{"compound": "tetragonal CoFeP2Zr", "space_group": "I-4m2", "method": "DFT-r2SCAN", "Fermi-level density of states [per eV per atom]": 0.48}
{"compound": "tetragonal AlMnNi2", "space_group": "P4/mmm", "method": "DFT-r2SCAN", "Fermi-level density of states [per eV per atom]": 0.33}
{"compound": "tetragonal CuGa8In2", "space_group": "P4/mmm", "method": "DFT-r2SCAN", "Fermi-level density of states [per eV per atom]": 0.36}
{"compound": "orthorhombic Fe2MgY6", "space_group": "Immm", "method": "DFT-r2SCAN", "Fermi-level density of states [per eV per atom]": 0.98}